## wurtzite ZnO (P63mc), S on O's site, charge +1, spin 1/2, about C1 symmetry, nucleus: Zn with 3 O at 1.93 to 1.94 Å and 1 S at 2.28 Å, 2.28 Å from the atom with the most spin, the higher in isotropic coupling's size of 2 such
DD-PBE0 on HSE06 geometries results
remark: this charge is never the stable one; not fully relaxed; probably depends on the cell's size; sensitive to the k-mesh
zinc-67 nuclear quadrupole coupling constant (NQCC): 26.5 MHz
atomic spin population (Voronoi partitioning): 0.032 electrons

## MoO2I2(a) → MoOI2(a) + O(a) on the Mo(110) surface with a preadsorbed aluminum density of 14.3 atoms/nm², cell cross-section 1.12 nm^2
harmonic transition-state theory on r2SCAN+rVV10//rev-vdW-DF2 results
remark: the same calculation in rev-vdW-DF2 missed its lab check on clean surfaces' barriers; it may split as it lands; may be too fast, as any rise to the separated fragments isn't counted
log10 of the rate constant of the forward reaction in s⁻¹ at 200 °C: 4.9
log10 of the rate constant of the forward reaction in s⁻¹ at 300 °C: 6.3
log10 of the rate constant of the forward reaction in s⁻¹ at 400 °C: 7.2

## CuAu-ordered GaAlAs2 (P-4m2), interstitial Pd, an ordered alloy
r2SCAN with HSE06 band edges results
remark: a lower state may be missing; such peaks were too low in GaN
vertical emission energy for radiative electron capture by the +1 state: 1.44 eV

## adsorbate-free Rh (111) facet, C atom (in a molecule with no bond to the surface; bonded to H, N and 2 C; one of 2 alike) of intact adsorbed SiH3(NiPr2), adsorbed at a surface density of 1.01 × 10¹⁴ per cm²
r2SCAN ΔSCF on r2SCAN+rVV10 geometries results
remark: not checked against measurements; at best metastable, as a reacted form is lower
core-level C 1s binding-energy shift (relative to C bonded to H, N and 2 C in gaseous SiH3(NiPr2), after adding the adsorbate-free surface's work function): -1.14 eV
initial-state part of the C 1s shift (relative to C bonded to H, N and 2 C in gaseous SiH3(NiPr2), after adding the adsorbate-free surface's work function): 0.92 eV
final-state (screening) part of the C 1s shift (relative to C bonded to H, N and 2 C in gaseous SiH3(NiPr2), after adding the adsorbate-free surface's work function): -2.06 eV

## fluorine ingress at the Co/Si-terminated (110) face of CoSi2, F overlayer of areal density 9.9 nm⁻² (8 atoms per cell), most weakly held atom penetrating from its optimal site on the surface to its optimal site no more than 2.15 Å beneath it, remainder left adsorbed
rev-vdW-DF2 results
remark: not checked against measurements; the shallow and deep sites lie at nearly one depth; the layer reconstructs the surface, and other reconstructions may be lower; metastable, as a structure with a displaced host atom lies lower; the saddle leads to a state with another adatom moved
overall activation barrier Ea (not ZPE-corrected): 3.24 eV
zero-point energy correction to the barrier: 0 eV
kinetic prefactor (300 °C): 1.1e+12 s⁻¹

## Fe_2 on NH-terminated TiN(111), NH filling every site of the next N layer, putative global minimum, unreacted with the surface
r2SCAN+rVV10 results
remark: this method missed its lab check; rests on an intact structure that is metastable against reacting with the surface; its magnetic state differs between methods; an idealized termination
binding energy per atom relative to isolated adatoms (positive = bound): 0.01 eV
detachment energy of one atom to an isolated adatom: 0.02 eV
formation energy per metal atom (reference: bulk metal): 2.00 eV
per-atom atomisation energy of the adsorbed cluster into gas-phase atoms, leaving the clean slab: 2.88 eV

## interstitial H in amorphous In-Ga-Zn oxide (In:Ga:Zn = 2:1:2), 161-atom sample no. 6
HISS + transition-state theory with r2SCAN prefactors results
remark: a learned potential made the glass; the activation energy is too high, to judge by measurements
activation energy for defect diffusion (charge +1, 100–400 °C): 1.33 eV
log10 of the diffusion prefactor in cm²/s (charge +1, 100 to 400 °C): -1.8

## N_O near the a-SiO2/a-InGaZnO4 interface, distance to interface 1 = 0.3 Å, in a-SiO2, nearest neighbors 1 × In, 1 × Si, 1 × Zn
HISS results
remark: one site in one model; a metastable level in HSE06; includes a wider rearrangement of the stack; the same calculation in HSE06 missed its lab check
+1/0 CTL referenced to the VBM of amorphous InGaZnO4: 2.52 eV

## corundum (aluminium oxide), Mn atom occupying an Al lattice site (Mn_Al), charge -1, spin 5/2, about C3 symmetry, nucleus: Al with 6 O at 1.85 to 1.99 Å, 3.41 Å from the atom with the most spin, mean of 3 alike
PBEsol on HSE06 geometries results
remark: the isotropic part lacks core polarization
isotropic hyperfine parameter a for ²⁷Al: 2.27 MHz
²⁷Al dipolar hyperfine coupling b (A∥ = a_iso + 2b): 0.58 MHz

## amorphous indium gallium zinc oxide with an atomic ratio of In:Ga:Zn = 2:1:3, O atom (bonded to 1 In, 1 Ga and 2 Zn; 3.58 Å from the defect) at an O vacancy holding one H (charge -1; as H on metal; the missing O was bonded to 2 In and 2 Zn; nearest metals Zn at 1.5 Å, In at 1.7 Å, Zn at 2.1 Å, In at 2.5 Å and In at 3.5 Å)
HSE06 on r2SCAN geometries results
remark: such values missed their lab check; a learned potential made the glass; it may ionize in a larger cell; metals trap two of the electrons, and in HSE06 such forms are almost never as stable as charge +1
C_Q(¹⁷O): 2.94 MHz

## the aqueous oxidation of the Si-Si bond of SiH(OSiH3)2-SiH3 (a cluster model of silicon's native oxide) by H2O2 with F⁻, 3 further explicit waters, etchant at 1 mol/L, its parts already together, multistep oxidation
r2SCAN-D4/SMD//B3LYP-D4 results
remark: this method missed its lab check
largest free energy barrier at 25 °C measured from the reactants or any preceding minimum: 40.3 kJ/mol
log10 of the pseudo-first-order Eyring rate constant per bond in s⁻¹ at 25 °C and 1 mol/L preassociated etchant: 5.7

## amorphous InGaZnO4 with 6.9 OH per nm², C atom (bonded to H and 2 C; C-C 1.38 to 1.45 Å) of intact adsorbed Pt(MeCp)Me3, coverage 0.86 per nm²
r2SCAN+rVV10 results
remark: one small patch, and a learned potential made the glass; the surface is metastable, as it has a lower form; partly dissociated, with a bond stretched by over 18%; a bond of the surface opens
C–H bond length: 1.09 angstrom
height above the topmost non-hydrogen atom of the adsorbate-free surface: 1.1 angstrom

## diamond cubic elemental silicon (Fd-3m), substitutional Bi dopant complexed with a substitutional Te dopant (Bi_Si–Te_Si), μ_tot(q = +2) = 1 μB, μ_tot(q = +1) = 0 μB
r2SCAN results
remark: one charge is never the lowest (negative U); it has rearranged away from the named sites; the pair isn't bound at some charges; one charge would lose its carrier to a band; from an extrapolated curve; such barriers missed their lab check, and real ones can be far lower
Marcus barrier for hole capture in charge state +1: 0.15 eV

## HfZrO4 (Pc), Ta on Hf's site next to a vacancy of Zr, an ordered alloy, in its lowest form at each charge
DD-r2SCAN results
remark: not checked against measurements
lowest principal value of the defect elastic dipole, q = -3, Fermi energy at the valence-band maximum (expansion positive): 0.5 eV
middle eigenvalue of the elastic dipole tensor, charge state -3, EF at the valence band maximum (positive for lattice expansion): 12.2 eV
maximum principal elastic dipole, charge -3, EF − E_VBM = 0 (positive for expansion): 13.8 eV

## Ge(100)-(2×1):F with one F per dimer atom, etch step (*Ge)2(*GeF)GeF + F2(g) → (*Ge)(*GeF)GeF2 + *GeF (F2 breaking the Ge-Ge back bond), supercell cross-section 1.28 nm²
r2SCAN+rVV10 results
ZPE(adsorbed reactant state) − ZPE(separated reactants): 0.03 eV
ZPE(product) − ZPE(separated reactants): 0.05 eV

## amorphous SiO2 with surface densities of 2.1 OSi(CH3)3 and 2.1 OH per nm², C atom (in C5H9N2, which has no bond to the surface; bonded to 3 H and N; C-N 1.45 Å) of reacted 1,3-dimethylimidazol-2-ylidene (turned into C5H9N2 (with H from the slab, with no bond to the surface)), adsorbed at a surface density of 0.69 × 10¹⁴ per cm²
PBEsol ΔSCF on r2SCAN+rVV10 geometries results
remark: not checked against measurements; one small patch, and a learned potential made the glass; the surface is metastable, as it has a lower form; other products may be lower
core-level C 1s binding-energy shift (relative to C bonded to 3 H and N in gaseous IMe): 0.49 eV

## dissociation of adsorbed N2H4 into adsorbed NH2NH and H on CH2CHCH2-precovered Ru(0001) (2.9 CH2CHCH2 per nm²), cell cross-section 1.02 nm^2
rev-vdW-DF2 results
breaking N-H bond distance at the TS: 1.49 angstrom
ν_imag of the transition state (magnitude, slab frozen): 1187 cm⁻¹
Q_ads^TS (Bader, net): -0.21 e
ΔE_ZPE‡ for the forward reaction: -0.25 eV

## amorphous indium gallium zinc oxide with an atomic ratio of In:Ga:Zn = 1:1:2, O atom (neighbours Zn at 1.87 Å (which has 3 O), Zn at 2.06 Å (4 O), In at 2.23 Å (5 O), In at 2.30 Å (5 O); 3.11 Å from the defect) at an O vacancy (charge +2; the missing O was bonded to 2 In and 2 Zn; nearest metals Zn at 2.3 Å, In at 2.3 Å, In at 2.4 Å, Zn at 2.9 Å and Zn at 3.2 Å)
r2SCAN results
remark: such values missed their lab check; a learned potential made the glass; includes a lasting rearrangement of the glass
C_Q(¹⁷O): -2.52 MHz
asymmetry parameter of the nuclear quadrupole interaction: 0.40

## reaction Al(CH3CH(CH2)CH3)(N(CH3)2)* → Al(N(CH3)2)* + CH3CH(CH2)CH3* on Al-terminated D023-ZrAl3(110)
r2SCAN+rVV10//rev-vdW-DF2 results
remark: this method puts whole depositions too far uphill
energy of reaction with all species adsorbed separately: 0.64 eV

## V_O near the a-Y2O3/a-SiO2 interface, 0.7 Å deep in a-Y2O3 from interface 1, bonded to 1 Si and 3 Y, for EF at the valence band edge of a-Y2O3 and O2 molecules as the reservoir
r2SCAN results
remark: one site in one model; a nearby site is lower; a lower state of another sort isn't counted; a lower structure may be missing; not checked against measurements
E_form(q = +2): 3.20 eV

## 2H-molybdenum(IV) selenide, Pd at an interstitial site (Pd_i), each chemical potential set to the energy per atom of the pure element
HSE06 results
remark: a lower state may be missing; a hybrid suits this metal reservoir poorly; not checked against measurements
defect formation energy with EF halfway between the VBM and CBM: 1.08 eV
equilibrium charge state for a mid-gap Fermi level: 0.00 e
defect formation energy at the valence band maximum (q = 0): 1.08 eV

## amorphous indium gallium zinc oxide with an atomic ratio of In:Ga:Zn = 4:1:1, O atom (bonded to 3 In and 1 Ga; 3.14 Å from the defect) at an O vacancy holding one H (charge +1; as H on metal; the missing O was bonded to 2 In and 1 Ga; nearest metals Ga at 1.7 Å, In at 2.4 Å, In at 2.6 Å, In at 3.3 Å and In at 3.6 Å)
r2SCAN results
remark: not checked against measurements; a learned potential made the glass; without the cell's charged background, about 0.2 eV higher per unit of positive charge; with the core hole its sign may differ
O 1s XPS binding energy shift (initial-state approximation) referenced to the mean of all O sites in the defect-free film: 0.44 eV
initial-state contribution to the O 1s binding energy shift, referenced to the same atom with no defect present: 0.19 eV

## hydroxylated anatase TiO2(001) slab with 4.7 terminally bound OH per nm² of surface, surface Ti atom (bonded to 6 O; 1.4 Å below the adsorbate-free surface's top heavy atom) beside the adsorbed product of the step O-Ti(OEt)3* + H2O → O-Ti(OH)(OEt)2* + EtOH (earlier: Ti(OEt)4 monomer binds at O-H and loses OEt as EtOH), adsorbed at a surface density of 0.78 × 10¹⁴ per cm²
r2SCAN on r2SCAN+rVV10 geometries results
remark: the real surface's full reconstruction is left out; the product may have lower forms
Ti Bader charge (ground state): 2.29 e
Ti Bader charge (core-hole state, incl. hole charge): 2.09 e

## gallium(III) arsenide (F-43m), substitutional Ge on the As site at the Ga-core 90° Shockley partial, Burgers vector 1/6⟨112⟩, line along ⟨110⟩, glide plane (111), core structure: glide set, with the double-period reconstruction, one defect per 16.0 Å of line
HSE06 on r2SCAN geometries results
remark: the same calculation in r2SCAN missed its lab check in Si; includes the potential of a charged line, which depends on the cell
defect–dislocation interaction energy at EF = Eg/2 above the VBM, attraction counted as positive, charge +1 at the core and -1 in bulk: 0.27 eV
defect–dislocation binding energy for q = -1, positive for attraction: 0.10 eV

## amorphous indium gallium zinc oxide with an atomic ratio of In:Ga:Zn = 1:2:1, In atom (neighbours O at 2.07, 2.08, 2.08, 2.10 and 2.63 Å; nearest metal Ga at 2.97 Å; 2.81 Å from the defect) at interstitial H (charge +1; as a hydroxyl; nearest metals Ga at 2.3 Å, Ga at 2.4 Å, In at 2.8 Å, Ga at 2.9 Å and In at 3.0 Å)
r2SCAN results
remark: not checked against measurements; a learned potential made the glass; includes a lasting rearrangement of the glass; without the cell's charged background, about 0.2 eV higher per unit of positive charge; with the core hole its sign may differ
In 1s XPS binding energy shift (initial-state approximation) referenced to the mean of all In sites in the defect-free film: 0.56 eV
initial-state contribution to the In 1s binding energy shift, referenced to the same atom with no defect present: 0.54 eV

## 3C-carborundum, B atom occupying a C lattice site complexed with a B atom occupying a C lattice site (B_C–B_C), 3C polytype, charge +1, spin 1/2, about Cs symmetry, nucleus: Si with 3 C at 1.88 to 1.89 Å and 1 B at 1.94 Å, 1.94 Å from the atom with the most spin, mean of 2 alike
HSE06 results
remark: probably depends on the cell's size; the isotropic part lacks core polarization
²⁹Si isotropic hyperfine coupling constant: 9.68 MHz
²⁹Si dipolar hyperfine coupling T (A∥ = a_iso + 2T): -0.34 MHz

## Si vacancy near the heterointerface of Si0.5Ge0.5 coherently grown on Si(001), 2.0 Å into the Si from interface 1, at a site bonded to 4 Si
HISS results
remark: one site in one model; one charge is only metastable; a nearby site is lower; a lower state of another sort isn't counted; the same calculation in HSE06 missed its lab check
thermodynamic charge-state transition energy (+2/+1) from the valence band top of Si0.5Ge0.5: -0.34 eV
thermodynamic charge-state transition energy (+2/0) from the valence band top of Si0.5Ge0.5: -0.25 eV
thermodynamic charge-state transition energy (+1/0) from the valence band top of Si0.5Ge0.5: -0.16 eV

## reaction CCHCHC* → CHCHC* + C* on Si-terminated hexagonal MoSi2(10-11)
harmonic transition-state theory on rev-vdW-DF2 results
remark: this method missed its lab check on barriers
log10 of the rate constant of the forward reaction in s⁻¹ at 200 °C: -0.6
log10 of the rate constant of the forward reaction in s⁻¹ at 300 °C: 1.9
log10 of the rate constant of the forward reaction in s⁻¹ at 400 °C: 3.7
log10(k_rev/s⁻¹) at 300 °C, per site at unit coverages: 0.1

## a single Al adatom at a B step (with a triangular microfacet), with Cu in every second site of its edge, of Al(111)
transition-state theory on PBEsol with r2SCAN+rVV10's prefactor results
remark: the same calculation in r2SCAN+rVV10 missed its lab check on barriers; the added element's arrangement is assumed
terrace diffusion hop rate per path at 25 °C: 8.7e+09 s⁻¹
terrace diffusion hop rate per path at 100 °C: 2.8e+10 s⁻¹
terrace diffusion hop rate per path at 250 °C: 1.1e+11 s⁻¹

## a 4-atom Sb cluster on bare NiAl(110), lowest flat-lying form
r2SCAN+rVV10 results
shortest Sb-Sb distance in the cluster: 3.08 angstrom
shortest distance to a surface Ni atom: 2.56 angstrom
total Bader charge of the cluster: -0.79 e
Hirshfeld-partitioned net spin moment on the supported cluster: 0.0 Bohr magnetons
metal–support adhesion energy of the whole cluster, with the free cluster held in its adsorbed shape (positive if bound): 10.14 eV

## monoclinic hafnium dioxide, Ta atom occupying a Hf lattice site complexed with H at an interstitial site (Ta_Hf–H_i), global-minimum configuration found for each charge state
DD-r2SCAN results
remark: the supercell may bias an open shell's anisotropy; not checked against measurements
lowest principal value of the defect elastic dipole, q = -1, Fermi energy at the valence-band maximum (expansion positive): -3.2 eV
middle eigenvalue of the elastic dipole tensor, charge state -1, EF at the valence band maximum (positive for lattice expansion): 2.3 eV
maximum principal elastic dipole, charge -1, EF − E_VBM = 0 (positive for expansion): 6.6 eV

## HCl/RuAl(110) with mixed Al/Ru termination
rev-vdW-DF2 results
change in zero-point energy upon adsorption: 0.04 eV
net QTAIM charge on the adsorbate: 0.02 e
ΔΦ upon adsorption (1 adsorbate per 1.01 nm²): -0.42 eV
highest adsorbate normal-mode frequency (harmonic approximation): 2694 cm⁻¹